Formula  Symmetry  System  Method  Remark  Result  observed
SnGe7  Amm2, no. 38  +2% strain along the [100] axis, no transverse cell relaxation  optB88-vdW  -  density of states within about 0.2 eV of the Fermi level 0.062 states/eV per atom; energy relative to the unstrained cell 2.865 meV/atom; uniaxial stress, positive in tension 1.780 GPa  -
BaSrMn2O6  Fm-3m  -  r2SCAN  not the ground state; doubtful  density of states within about 0.2 eV of the Fermi level 0.139 states/eV per atom; spin polarisation near the Fermi level 11.22 %  -
NbMoN2  P-6m2, no. 187  -  PW91  -  density of states within about 0.2 eV of the Fermi level 0.479 states/eV per atom; mean Fermi velocity 3.724 10⁵ m/s; shear modulus (Hill average) 142.6 GPa; Young's modulus (Hill average) 373.2 GPa; elastic constant C11 563.6 GPa; elastic constant C12 216.0 GPa  -
LiCu2  P-3m1  -  PBE  -  density of states within about 0.2 eV of the Fermi level 0.302 states/eV per atom; mean Fermi velocity 9.313 10⁵ m/s  -
NdAu2Sn2  I4/mmm, no. 139  -  PBEsol  -  density of states within about 0.2 eV of the Fermi level 1.446 states/eV per atom; spin polarisation near the Fermi level 77.48 %; largest spin moment on one atom 3.209 μB  -
Ag3Cu2NiSn2  Pmm2, no. 25  biaxial ε∥ = -1.5%, (001) plane  PBEsol  -  density of states within about 0.2 eV of the Fermi level 0.335 states/eV per atom; energy relative to the unstrained cell 3.336 meV/atom; mean in-plane stress, positive in tension -2.114 GPa  -
NiCu3  Pmmm, no. 47  in the unit cell of PtCu3  PBE  doubtful  density of states within about 0.2 eV of the Fermi level 0.563 states/eV per atom  -
HfTiN2  C2/m  +1.6% biaxial strain in the (001) plane  r2SCAN  -  density of states within about 0.2 eV of the Fermi level 0.415 states/eV per atom; energy relative to the unstrained cell 9.263 meV/atom; mean in-plane stress, positive in tension 8.643 GPa  -
NiCu2Ag  P4/mmm  -  r2SCAN  doubtful  density of states within about 0.2 eV of the Fermi level 0.466 states/eV per atom; mean Fermi velocity 5.489 10⁵ m/s  -
NbN  Fm-3m  -  SCAN  -  density of states within about 0.2 eV of the Fermi level 0.471 states/eV per atom; mean Fermi velocity 8.539 10⁵ m/s  -
Si2VMo2N5  R3m  -  PBE  -  density of states within about 0.2 eV of the Fermi level 0.440 states/eV per atom  -
MnFeNi6  P4/mmm, no. 123  biaxial ε∥ = -3%, (001) plane  LDA  -  density of states within about 0.2 eV of the Fermi level 0.826 states/eV per atom; spin polarisation near the Fermi level -25.33 %; largest spin moment on one atom 2.902 μB  -
Hf2MoCN2  P3m1, no. 156  biaxial ε∥ = -1%, (0001) plane  r2SCAN  -  density of states within about 0.2 eV of the Fermi level 0.326 states/eV per atom  -
GdFe2Ge2  I4/mmm  -  r2SCAN  -  density of states within about 0.2 eV of the Fermi level 0.692 states/eV per atom; largest spin moment on one atom 6.847 μB  -
NbVC  P3m1, no. 156  biaxial ε∥ = +4.5%, (11-20) plane  vdW-DF-cx  -  density of states within about 0.2 eV of the Fermi level 0.513 states/eV per atom; energy relative to the unstrained cell 66.53 meV/atom; mean in-plane stress, positive in tension 18.01 GPa  -
TiMo3  Cmmm, no. 65  -  PW91  -  density of states within about 0.2 eV of the Fermi level 0.906 states/eV per atom; mean Fermi velocity 4.283 10⁵ m/s  -
ErAl2  Fd-3m  -  PBE  doubtful: the run may have ended in a false, metastable or unconverged electronic or spin state  density of states within about 0.2 eV of the Fermi level 5.182 states/eV per atom; spin polarisation near the Fermi level -90.17 %; largest spin moment on one atom 2.451 μB  ordered moment 8.3 μB (C15, for Er, neutron diffraction)
D022 TiAl3  -  -2.4% strain along the [110] axis, no transverse cell relaxation  LDA  -  density of states within about 0.2 eV of the Fermi level 0.404 states/eV per atom; mean Fermi velocity 4.818 10⁵ m/s; energy relative to the unstrained cell 8.681 meV/atom; uniaxial stress, positive in tension -7.849 GPa  -
IrAg  Cmmm, no. 65  in the unit cell of IrCu  PBEsol  -  density of states within about 0.2 eV of the Fermi level 0.935 states/eV per atom; mean Fermi velocity 4.616 10⁵ m/s  -
TiMoC  P3m1  +2.4% biaxial strain in the (10-10) plane  rev-vdW-DF2  doubtful: the cells may differ in a second way, such as a distortion that only some of them made, so their differences needn't come from the stated change  density of states within about 0.2 eV of the Fermi level 0.480 states/eV per atom; mean Fermi velocity 2.701 10⁵ m/s; energy relative to the unstrained cell 10.25 meV/atom; mean in-plane stress, positive in tension 7.681 GPa  -
NbAs2  I4/mmm, no. 139  -  vdW-DF-C09  -  density of states within about 0.2 eV of the Fermi level 0.484 states/eV per atom  -
L12 Ni3Fe  -  biaxial ε∥ = +3%, (001) plane  LDA  -  density of states within about 0.2 eV of the Fermi level 0.843 states/eV per atom; spin polarisation near the Fermi level -61.21 %; largest spin moment on one atom 2.784 μB  unstrained Ni3Fe (Cu3Au type, Pm-3m): ordered moment 2.97 μB (for Fe, ordered, neutron diffraction)
Zr5CN4  R-3m, no. 166  -  PBE  -  density of states within about 0.2 eV of the Fermi level 0.303 states/eV per atom  -
MnFePtNi5  Immm, no. 71  under uniaxial strain of -1% in the [001] direction  PBEsol  -  density of states within about 0.2 eV of the Fermi level 0.802 states/eV per atom; spin polarisation near the Fermi level -31.67 %; largest spin moment on one atom 3.233 μB; energy relative to the unstrained cell 0.712 meV/atom; uniaxial stress, positive in tension -1.833 GPa  -
PbPtCo2O4  P2/m, no. 10  -  RPBE  -  density of states within about 0.2 eV of the Fermi level 0.245 states/eV per atom  -
La2RuAlO6  P4/mmm, no. 123  -  PBE  -  density of states within about 0.2 eV of the Fermi level 0.312 states/eV per atom; spin polarisation near the Fermi level -19.24 %; largest spin moment on one atom 0.423 μB  -
Mo4S3  R-3m, no. 166  -  PBE+D3(BJ)  -  density of states within about 0.2 eV of the Fermi level 0.711 states/eV per atom  -
Mn4N  P-43m, no. 215  -  PBE  doubtful  density of states within about 0.2 eV of the Fermi level 1.274 states/eV per atom  -
Fe4Ni  Fmmm, no. 69  biaxial ε∥ = -2%, (001) plane  PBEsol  -  density of states within about 0.2 eV of the Fermi level 1.059 states/eV per atom; spin polarisation near the Fermi level 8.77 %; largest spin moment on one atom 2.250 μB; energy relative to the unstrained cell 10.92 meV/atom; mean in-plane stress, positive in tension -8.392 GPa  -
MnCoNiGe  F-43m  -  revPBE  -  density of states within about 0.2 eV of the Fermi level 0.908 states/eV per atom; mean Fermi velocity 2.945 10⁵ m/s; spin polarisation near the Fermi level -46.86 %; largest spin moment on one atom 3.373 μB  -
MoNbSe4  P-6m2, no. 187  biaxial ε∥ = +1.6%, (0001) plane  r2SCAN+rVV10  -  density of states within about 0.2 eV of the Fermi level 0.458 states/eV per atom  -
Ta2TiVC4  Pmmm, no. 47  biaxial ε∥ = +0.8%, (010) plane  PBEsol  -  density of states within about 0.2 eV of the Fermi level 0.380 states/eV per atom; energy relative to the unstrained cell 2.995 meV/atom; mean in-plane stress, positive in tension 6.089 GPa  -